First-principles data

1. reaction MoHCp2* → MoH(Cp)* + (Cp)* on Mo(321): r2SCAN+rVV10//rev-vdW-DF2 (remark: this method puts whole depositions too far uphill) reaction energy for separately adsorbed reactants and products -0.79 eV
2. the reaction cyclo[C(CHCH)CCCHCH]* → cyclo[C(CHC)CCCHCH]* + H* on Ru(10-15): optB88-vdW//rev-vdW-DF2 (remark: not checked against measurements) reaction energy for separately adsorbed reactants and products -0.22 eV